## single W adatom on a 1-ML pseudomorphic Ir overlayer on Ru(0001)
r²SCAN+rVV10 results
remark: this method missed its lab check on metal adatoms; the added element's arrangement is assumed
E_ads (vs. isolated atom, negative = bound): -6.559 eV